Simulation summary

With hybrid DFT (HSE06), we obtain for ordered Mg0.25Hg0.5Zn0.25Te (P-4m2) a calculated min. direct gap of 1.128 eV.